[r2SCAN+rVV10] monolayer PtSSe on monolayer GaS, S-Pt-Se from the bottom, in AbbA AcB stacking, anion positions in capital letters, lowest plane first, strained to remove the lattice mismatch (remark: not checked against measurements): stacking energy relative to AbbA BaC = 75.07 meV per unit cell, van der Waals gap (distance between facing atomic planes) = 3.754 Å, ΔV (top vacuum − bottom vacuum) = 666.5 mV
[HSE06 on r2SCAN geometries] amorphous In-Zn-O with In:Zn = 1:1, In atom (bonded to 6 O; 3.64 Å from the defect) at an O vacancy holding one H (charge +1; as H on metal; the missing O was bonded to 2 In and 2 Zn; nearest metals Zn at 1.9 Å, In at 2.1 Å, Zn at 2.6 Å, In at 3.0 Å and In at 3.6 Å) (remark: such values missed their lab check, which had only other elements; a learned potential made the glass): ¹¹⁵In quadrupolar coupling constant C_Q = 61 MHz
[r²SCAN] 4H-SiC [P63mc], O on C's site next to Si on C's site, 4H polytype, charge +2, on the C site with 4 Si at 1.88 to 1.90 Å and the C site with 4 Si at 1.89 Å (remark: such values missed their lab check; the frozen core may make Si's shifts 10 to 20% too large): initial-state Si 2p BE shift vs. pristine bulk (one atom, 1.2 Å from defect center) = 1.16 eV, initial-state Si 2p BE shift vs. pristine bulk (one atom, 1.6 Å from defect center) = -1.92 eV, initial-state Si 2p BE shift vs. pristine bulk (one atom, 2.3 Å from defect center) = 1.90 eV, initial-state E_B(defective) − E_B(pristine) for Si 2p, averaged over 2 atoms 2.8 Å from the defect center = 0.17 eV, initial-state E_B(defective) − E_B(pristine) for Si 2p, averaged over 2 atoms 3.0 Å from the defect center = 1.69 eV, initial-state Si 2p BE shift vs. pristine bulk (one atom, 3.6 Å from defect center) = 0.18 eV
[r2SCAN+rVV10] a shorted capacitor of polar (Pca21) HfO2 (111) between Ru(0001) electrodes, 6 cation planes thick, hcp Ru strained to fit the film, abrupt single-domain model, polarization counted from cubic fluorite, with 1 O removed for each outermost cation at its top interface (remark: not checked against measurements): Φ_Bn(P↑) − Φ_Bn(P↓), averaged over both interfaces = -0.31 eV, ΔE (P_up state minus P_down state) = 0.28 J m⁻², top-electrode voltage needed to cancel the built-in energy bias between the two polarities, to first order = -0.44 V